hydroxylated monoclinic HfO2(001), with 7.6 bridging OH per nm², then modified (OH replaced by Br: 5.7 per nm²), recoil ejection of HfBr from the surface, outward normal kick, whole HfBr moiety with shared ligands, anchored by 4 Hf-O, 1 Hf-Br and 1 Br-Hf bonds, Hf 2.67 Å below the highest atom, 1.06 nm² cell, 0 K by r²SCAN molecular dynamics (remark: not checked against measurements) -> estimated outward kinetic energy of the ejected HfBr2O after a recoil of 16.35 eV 1.48 eV, estimated outward kinetic energy of the ejected HfBr2O after a recoil of 17.4 eV 2.52 eV